{"compound": "AlN, layered hexagonal, buckling suppressed by constraint, cation-site dopants Be (4.17%) and Zr (4.17%)", "system": "no applied stress, one SQS realization with cell contents Al44Be2Zr2N48", "method": "r2SCAN+rVV10", "N effective coordination number": 4.6, "average bond distance of N to its bonded neighbors [Å]": 1.946}